Calculated properties

| formula | symmetry | system | method | remark | result |
|---|---|---|---|---|---|
| tellurium (Te) | R-3 | substitutional nitrogen, in the growth that favours it most | r²SCAN+rVV10 with HSE06 band edges | - | defect formation enthalpy with the Fermi energy at midgap 3.36 eV |
| Cu3TaSe3S | R3m | neutral vacancy on the copper sublattice, Cu-rich | r2SCAN | - | energy of formation with atoms fixed at their unrelaxed positions 1.10 eV |
| Ba0.7Sr1.3CuO3 | Immm | random alloy | r2SCAN | - | average magnitude of the local Cu spin moment (atomic spheres) 0.44 μB |
| NdEr3S6 | P21/m | erbium-on-neodymium antisite defect | r²SCAN with HSE06 band edges | 4f levels left out | trap level Et − Ev (+2/0) 0.03 eV; trap depth Ec − Et (+2/0) 1.77 eV |
| cubic perovskite cesium calcium fluoride | - | native fluorine interstitial | DD-RSH-CAM | - | trap level Et − Ev (+1/0) 1.82 eV; trap depth Ec − Et (+1/0) 11.08 eV; trap level Et − Ev (0/-1) 5.23 eV; trap depth Ec − Et (0/-1) 7.67 eV |
| magnesium thioaluminate (MgAl2S4) | Pnma | (100) slab, terminated by Mg over 2 S, from the bulk band edges | HSE06 | - | E_vac − E_VBM 7.33 eV |
| Cu2ZrTe2Se | C2/m | (40-1) surface, ending in Te over Cu and Te | r2SCAN | - | direction-averaged surface stress (tensile positive) 0.1 N/m |
| Ca2NiRuO6 | C2/m | (20-1) surface, ending in half a plane of O over half a plane of Ru, half a plane of O and Ca, from the bulk band edges | HSE06 | - | electron affinity (EA) 5.66 eV |
| CrMoO4F (101) surface | P4/nmm | terminated by a half layer of O over a half layer of F, a half layer of O and Mo | r²SCAN+U | - | O surface-atom displacement along the outward normal, referenced to the slab center 0.07 Å |
| ordered ZnTe0.5Se0.5 | P-4m2 | vacancy on the tellurium sublattice | r²SCAN+rVV10 with HSE06 band edges | - | zero-phonon line (ZPL) for hole capture at q = +1 1.21 eV; dFC (hole capture, initial charge state +1) 1.16 eV; mean phonon energy Eph for capture of a hole by the +1 charge state 12 meV; Huang–Rhys factor S (lower bound, hole capture, q = +1) 94.9; classical barrier for nonradiative hole capture in charge state +1 0.00 eV |
| Sr3(BO3)P | P63/mmc | substitutional beryllium impurity at the boron site | r²SCAN with HSE06 band edges | further charges may be stable | 0–0 transition energy for electron capture starting from charge state 0 2.48 eV |
| Ca4SiN4 | P21/c | native silicon interstitial | r²SCAN with HSE06 band edges | further charges may be stable | trap level Et − Ev (+4/+3) 0.37 eV; trap depth Ec − Et (+4/+3) 2.10 eV; trap level Et − Ev (+3/+2) 1.35 eV; trap depth Ec − Et (+3/+2) 1.11 eV; trap level Et − Ev (+2/+1) 1.43 eV; trap depth Ec − Et (+2/+1) 1.03 eV |